First-principles data

## alpha-alumina, Mg dopant on an Al site, charge +1, spin 1, about C1 symmetry, nucleus: Al with 6 O at 1.83 to 1.99 Å, 6.31 Å from the atom with the most spin
PBEsol on HSE06 geometries results
remark: the isotropic part lacks core polarization
isotropic hyperfine parameter a for ²⁷Al: -7.72 MHz
axial part b of the aluminum-27 hyperfine interaction (A∥ = A_iso + 2b): 0.19 MHz

## wurtzite AlN (P63mc), O on N's site next to a vacancy of Al, charge 0, spin 1, about Cs symmetry, nucleus: Al with 4 N at 1.88 to 1.89 Å, 1.88 Å from the atom with the most spin, mean of 2 alike
DFT-HSE06 results
remark: the isotropic part lacks core polarization
isotropic hyperfine parameter a for ²⁷Al: -11.9 MHz
axial part b of the aluminum-27 hyperfine interaction (A∥ = A_iso + 2b): 0.81 MHz